Q: What does optB88-vdW//r²SCAN+rVV10 give for the reaction MoCl5 → MoCl4* + Cl* at a full inhibitor layer of methanethiol (bound by MeSH → CH3S* + ½ H2; 8.1 per nm²), less one molecule per cell, on bare W(110) (1.48 nm² cell) (remark: not checked against measurements; the reference layer relaxed to a lower form)?
A: The transition-state energy (relative to the separated reactants) is -0.91 eV and the shift of the transition-state energy by the inhibitor (inhibited less uninhibited surface, each at its best site) is 5.08 eV.

Q: What does PW6B95-D3(BJ)//ωB97X-D3(BJ) give for the reactant complex of the gas-phase abstraction Rh(Me-amd)(CO)2 + OH → Rh(CH3NC(CH3)NCH2)(CO)2 + H2O (doublet; Me-amd: N,N'-dimethylacetamidinate) (remark: not checked against measurements)?
A: The enthalpy at 298 K relative to the separated reactants is -106.2 kJ/mol.

Task: estimate the DD-r²SCAN + one-dimensional multiphonon theory with HSE06 coupling result for Sc on Ga's site next to a vacancy of Ga in wurtzite GaN (P63mc) (net spin 2 μB at charge -1 and 1 μB at charge -2) (remark: from an extrapolated curve; other routes probably dominate; such values missed their lab check badly, and real capture can be far faster).
Answer: direct multiphonon capture cross-section at 300 K (hole capture at charge -2) 2.3e-21 cm²

Q: What does DFT (r2SCAN) give for the 96 O atoms in a-InGaZnO4 obtained at a quenching rate of 3 K ps⁻¹ (no defects, quench #8) (remark: not checked against measurements; a learned potential made the glass)?
A: The mean initial-state O 1s binding-energy shift (of the 4 bonded to 2 Ga and 1 Zn, relative to the mean of all) is 0.17 eV, the mean initial-state O 1s binding-energy shift (of the 3 bonded to 1 Ga and 2 Zn, relative to the mean of all) is -0.07 eV, the mean initial-state O 1s binding-energy shift (of the 4 bonded to 1 Ga and 3 Zn, relative to the mean of all) is -0.22 eV, the mean initial-state O 1s binding-energy shift (of the 3 bonded to 2 In and 1 Ga, relative to the mean of all) is 0.11 eV, the mean initial-state O 1s binding-energy shift (of the 3 bonded to 2 In and 2 Ga, relative to the mean of all) is -0.16 eV and the mean initial-state O 1s binding-energy shift (of the 16 bonded to 2 In, 1 Ga and 1 Zn, relative to the mean of all) is 0.18 eV.

Q: What does hybrid DFT (HSE06) give for substitutional vanadium on the Hf site in baddeleyite-type HfO2 (remark: this method missed its lab check on levels)?
A: The emission width at 300 K (electron capture at charge 0) is 0.74 eV.

Task: estimate the BEEF-vdW on rescaled rev-vdW-DF2 geometries result for one titanium atom substituting for silicon in the uppermost plane of the silicon-terminated (112) face of tetragonal MoSi2 (remark: the same calculation in rev-vdW-DF2 missed its lab check on pure metals).
Answer: substitution energy (Ti taken from solid Ti, Si returned to solid Si) -0.08 eV and segregation energy (from the like site 4.4 Å deep, negative if this site is favored) -0.71 eV

Task: estimate the ωB97X-D3(BJ) result for the product complex of the gas-phase ligand exchange Cu(dmap)2 + Si2H6 → CuH(dmap) + CH3N(CH3)CH2CH(CH3)OSiH2SiH3 (doublet; dmap: 1-dimethylamino-2-propoxide).
Answer: Si-O distance (bond that the reaction forms) 1.74 Å and Si-O Mayer bond order (bond that the reaction forms) 0.79

Q: What does r²SCAN+rVV10 give for the etch step (*Si)3Si• + IF5(g) → (*Si)3SiF + IF4(g) (the dangling bond taking F from IF5) on (111) surface of silicon with one F atop every top-layer Si atom (in-plane supercell area: 1.15 nm2) (remark: this method missed its lab check on barriers; semilocal DFT tends to lower or remove radicals' barriers)?
A: The activation barrier (from the adsorbed state) is 0.14 eV, the transition-state energy (relative to the separated reactants) is -0.25 eV, the reverse barrier (from the adsorbed products) is 1.50 eV and the overall barrier (largest rise from any state to a later one, desorption included) is 0.14 eV.

Q: What does PBE0-D3(BJ)/SMD//B3LYP-D4 with no outer waters and a literature proton hydration energy give for the dissociation of aqueous [Cu(C2O4)(H2O)4] into [Cu(C2O4)(OH)(H2O)2]⁻, H⁺ and H2O (ligand, in any protonation state: oxalate) (remark: the same calculation in ωB97M-V/SMD missed its lab check; the method's mean absolute error on like measurements is 4.1 log units)?
A: The pKa at 25 °C is 9.1.

Task: estimate the PBEsol on HSE06 geometries result for an Al vacancy defect paired with substitutional C on the Al site (v_Al–C_Al) in α-Al2O3 (#167) (charge 0, spin 1, about C1 symmetry, nucleus: Al with 6 O at 1.81 to 2.05 Å, 4.23 Å from the atom with the most spin) (remark: the ground state is unsure).
Answer: quadrupole coupling eQVzz/h of ²⁷Al 5.60 MHz and net spin on the atom (in its Voronoi cell) -0.004 electrons

Q: What does r²SCAN+rVV10 give for the reaction [C4H9N]H* + HfCp(NMe2)3 → [C4H9N]Hf(C5H5)(NMe2)2* + HNMe2 (HfCp(NMe2)3 = (cyclopentadienyl)tris(dimethylamido)hafnium) at a full inhibitor layer of butylamine (bound by BuNH2 → C4H10N* + ½ H2; 2.5 per nm²) on bare Ru(0001) surface (1.57 nm² periodic slab model) (remark: an unconfirmed saddle)?
A: The Bader charge of the reacting H atom at the transition state is 0.46 e and the Bader charge of the reacting Hf atom at the transition state is 2.34 e.

Q: What does transition-state theory on HSE06-D3(BJ)//r²SCAN+rVV10 give for the reaction BH2* → BH* + H* (decomposition of an adsorbed fragment; the group's H moves to a surface C atom that is two bonds from its site) at two neighbouring atoms of a step's edge (C-BH2 and bare C) on 4H-SiC(0001) with single-bilayer steps and hydrogen passivation everywhere but the reaction site (2.62 nm² simulation cell) (remark: r2SCAN+rVV10 missed its lab check on barriers)?
A: The log10 of the rate constant of crossing the barrier in s⁻¹ (1100 °C) is 9.9, the log10 of the rate constant of crossing the barrier in s⁻¹ (1350 °C) is 10.4 and the log10 of the rate constant of crossing the barrier in s⁻¹ (1600 °C) is 10.7.

Task: estimate the r²SCAN+rVV10 result for the band of the rock of CH3 bonded to N (the lower in wavenumber of 2 such; 3 modes per cell) at the reacting site after the step O-H* + Hf(NEtMe)4 → O-Hf(NEtMe)3* + HNEtMe on Ge(100)-2×1 saturated with one OH and one H per dimer (OH groups aligned on one side of the row) (slab model with a cell area of 1.3 nm²) (remark: the product may have lower forms).
Answer: harmonic wavenumber (intensity-weighted mean) 1125 cm-1 and harmonic wavenumber with D in place of H 901 cm-1

Task: estimate the binary-encounter-Bethe (BEB) theory on Hartree-Fock orbitals with an ωB97M-V threshold result for gaseous ScH2(OH) (name: dihydrido(hydroxo)scandium) (remark: not checked against measurements; Hartree-Fock's electronic state may differ from DFT's).
Answer: peak total electron-impact ionization cross section 6.54 Å² and electron energy at the peak of the ionization cross section 70 eV

Task: estimate the r²SCAN+rVV10 result for polar orthorhombic ZrO2 whose cation sites are 12.5% Al and 6.25% Si, with 3.12% of the O sites vacant to compensate (no applied stress, one SQS realization with cell contents Zr26Al4Si2O62) (remark: not checked against measurements; the polar phase is strongly distorted).
Answer: lattice constant a 5.263 Å, lattice constant b 5.004 Å and lattice constant c 5.027 Å

Q: What does PBEsol + transition-state theory with r²SCAN vibrations give for the Zr adatom on Al-terminated D023 Al3Zr(112) (non-reconstructed surface, lowest-γ termination) (remark: the same calculation in r2SCAN missed its lab check on pure metals' adatoms; uses lower magnetic states in which it wasn't relaxed)?
A: The log10 of the defect's own diffusion coefficient in cm²/s at 300 °C (along [-110]) is -9.1, the log10 of the surface mass-transport diffusivity δD in cm³/s at 100 °C (along [-110], stoichiometric crystal) is -45.7, the log10 of the surface mass-transport diffusivity δD in cm³/s at 300 °C (along [-110], stoichiometric crystal) is -33.3 and the log10 of the surface mass-transport diffusivity δD in cm³/s at 400 °C (along [-110], stoichiometric crystal) is -29.8.

Q: What does LAK ΔSCF on r²SCAN geometries give for a Hf atom (bonded to 4 O at 1.97 to 2.12 Å and 2 Pt at 2.67 to 3.29 Å; 2.7 Å into the monoclinic HfO2(010) from the electrode's outer plane) in a stack of monoclinic HfO2(010) between Pt(111) electrodes (remark: atoms' shifts narrowly missed their lab check; one small model of the interface; the shift's zero is unsure by a few tenths of an eV; the frozen core made Hf's shifts 21% too large in test molecules)?
A: The core-level Hf 4f binding-energy shift (relative to the mean line 3 to 5.5 Å from the metal in the monoclinic HfO2(010)) is -0.33 eV.

Task: estimate the DFT (LDA) result for Mg-V co-doped h-BN-like AlN (4.17% Mg, 2.08% V of cation sites), constrained to be planar (no applied stress, one SQS realization with cell contents Al45Mg2VN48) (remark: the same calculation in HSE06 missed its lab check).
Answer: computed band gap (counting any defect levels) 0.6 eV

Task: estimate the rev-vdW-DF2 result for Al(C5H7O2)(CH3) adsorbed on Mo(110) (acac: acetylacetonate).
Answer: net Bader charge on the adsorbate -0.87 e, work function change on adsorption (one adsorbate per 1.12 nm²) -0.83 eV and highest harmonic wavenumber of the adsorbate 3070 cm-1

Task: estimate the ωB97X-D3(BJ) result for gaseous RuH2Cl⁻ (triplet, anion of: chlorodihydridoruthenium).
Answer: zero-point energy 0.330 eV

Q: What does r²SCAN ΔSCF on HSE06 geometries give for the mean line of the regular Ga atoms inside the Al0.25Ga0.75N in a stack of coherent epitaxial film of Al0.25Ga0.75N on the (0001) surface of GaN (remark: one small model of the interface; the alloy is an ordered stand-in; includes this model's interface dipole)?
A: The core-level Ga 2p binding-energy shift (relative to the mean line inside the GaN) is 0.10 eV.

Q: What does r²SCAN-D4/SMD//B3LYP-D4 give for the aqueous cleavage of the Si-F bond of Si(SiH3)3-F (a cluster model of silicon after a halogen's etch) by acid hydrolysis with H3O⁺ (no further explicit waters, etchant at 1 mol/L, direct path with no adduct) (remark: this method missed its lab check; with so few waters the separated reactants lie too high, so the etchant seems too reactive)?
A: The Gibbs energy barrier at 25 °C (largest rise from the reactants or any minimum reached first) is 185.8 kJ/mol and the log10 of the Eyring rate per bond in s⁻¹ (25 °C, 1 mol/L of etchant) is -19.8.

Task: estimate the DFT (r2SCAN) result for Fe_Ga + H near the interface of amorphous Al2O3 on amorphous InGaZnO4 (2.3 Å deep in a-InGaZnO4, measured from interface 1) (remark: one site in one model; this method missed its lab check).
Answer: O-H bond length (charge state +1) 0.990 Å, harmonic O-H stretch wavenumber (charge state +1) 3239 cm-1, anharmonic O-H stretch wavenumber (charge state +1) 2912 cm-1, harmonic O-D stretch wavenumber (charge state +1) 2358 cm-1 and anharmonic O-D stretch wavenumber (charge state +1) 2187 cm-1

Q: What does scalar-relativistic r²SCAN give for an isolated system of one neutral neon atom and one neutral iridium atom (lowest electronic state identified)?
A: The energy of the next electron configuration found above the lowest (0.8 Å apart) is 0.63 eV, the energy of the next electron configuration found above the lowest (0.9 Å apart) is 0.75 eV, the energy of the next electron configuration found above the lowest (1.3 Å apart) is 0.84 eV, the energy of the next electron configuration found above the lowest (1.4 Å apart) is 0.20 eV, the energy of the next electron configuration found above the lowest (1.5 Å apart) is 0.22 eV and the energy of the next electron configuration found above the lowest (1.6 Å apart) is 0.45 eV.

Task: estimate the r²SCAN on HSE06 geometries result for Ti in an interstitial position (Ti_i) in β-Si3N4 (charge 0, spin 1, about Ci symmetry, nucleus: Ti with 6 N at 2.44 to 2.46 Å and 6 Si at 2.71 to 2.81 Å, part of the defect and with the most spin) (remark: transition-metal guests' couplings missed their lab check; this charge is never the stable one; much of the isotropic part may be the PAW potential's error; the orbital term is left out, and may be large; in a test radical the isotropic part was over 25% off the all-electron value).
Answer: isotropic ⁴⁷Ti hyperfine coupling a -35.4 MHz

Task: estimate the scalar-relativistic r²SCAN result for an isolated system of one neutral oxygen atom and one neutral cadmium atom (zero of energy at infinitely separated atoms, lowest electronic state obtained) (remark: not checked against measurements).
Answer: interaction energy (1.1 Å apart) 33.20 eV, interaction energy (1.2 Å apart) 19.59 eV, interaction energy (1.3 Å apart) 10.99 eV, interaction energy (1.4 Å apart) 5.635 eV, interaction energy (1.5 Å apart) 2.383 eV and interaction energy (1.6 Å apart) 0.502 eV

Task: estimate the r²SCAN+rVV10 result for tetragonal (P42/nmc) ZrO2 co-doped with Y on 3.12% and Ga on 3.12% of the cation sites, with compensating vacancies on 1.56% of the O sites (no applied stress, one SQS realization with cell contents Zr30YGaO63) (remark: not checked against measurements).
Answer: shortest edge of the pseudocubic cell 5.085 Å, middle edge of the pseudocubic cell 5.089 Å and longest edge of the pseudocubic cell 5.186 Å

Task: estimate the binary-encounter-Bethe (BEB) theory on Hartree-Fock orbitals with an ωB97M-V threshold result for gaseous Zn(tBu)2 (name: bis(tert-butyl)zinc) (remark: not checked against measurements).
Answer: total electron-impact ionization cross section at 8 eV 0.0331 Å², total electron-impact ionization cross section at 10 eV 0.492 Å², total electron-impact ionization cross section at 12 eV 1.14 Å², total electron-impact ionization cross section at 15 eV 3.16 Å², total electron-impact ionization cross section at 20 eV 8.44 Å² and total electron-impact ionization cross section at 30 eV 16.4 Å²

Q: What does HISS give for a vacancy of O in beta-Ga2O3 (C2/m) (on the O site with 3 Ga neighbours at a mean 1.91 Å, net spin 1 μB at charge +1 and 0 μB at charge 0, in a metastable form at charge 0) (remark: one charge is never the lowest (negative U); such barriers missed their lab check, and real ones can be far lower)?
A: The classical capture barrier from the configuration-coordinate curves (electron capture at charge +1) is 0.05 eV and the Marcus capture barrier (electron capture at charge +1) is 0.02 eV.

Q: What does r²SCAN+rVV10 give for an isolated slab with 8 metal-atom layers built from bulk ferroelectric Pca21 ZrO2 in the (011) orientation (P along c, 2 F⁻ adsorbed on the P+ surface and 2 F substituting for O on the P− surface per 38 Å²) (remark: not checked against measurements; it may have no barrier to the lower form; only metastable)?
A: The mean cation Bader charge in cation layer 1 (counted from the polarization's positive face) is 2.65 e, the mean cation Bader charge in cation layer 2 (counted from the polarization's positive face) is 2.68 e, the mean cation Bader charge in cation layer 3 (counted from the polarization's positive face) is 2.67 e, the mean cation Bader charge in cation layer 4 (counted from the polarization's positive face) is 2.68 e, the mean cation Bader charge in cation layer 5 (counted from the polarization's positive face) is 2.68 e and the mean cation Bader charge in cation layer 6 (counted from the polarization's positive face) is 2.67 e.

Q: What does DFT (r2SCAN) give for the coherent twin boundary on (111) in GaP (gallium phosphide) (#216) (rotation twin, hole density of 10×10²⁰ /cm³ in the valence band)?
A: The expansion normal to the fault is 0.02 Å.

Task: estimate the DFT (r2SCAN) result for Mo in an interstitial position (Mo_i) in rutile SnO2 (remark: the guest may have taken a host atom's site).
Answer: distance from the Mo atom to its nearest neighbour, O (charge +6) 1.76 Å, distance from the Mo atom to its nearest neighbour, O (charge +5) 1.84 Å and distance from the Mo atom to its nearest neighbour, O (charge +4) 1.89 Å